compound & symmetry & case & method & remark & formation energy E$_{f}$ [eV] \\
\hline
monoclinic ScIn$_{4}$AlN$_{6}$ & #5 & neutral Sc on the In site ($\mathrm{Sc_{In}}$) (site 4 of 4), 36-atom cell, μ$_{i}$ = μ$_{i}$(pure element) & LDA & doubtful: it includes the strain energy of another functional's geometry & -3.63 \\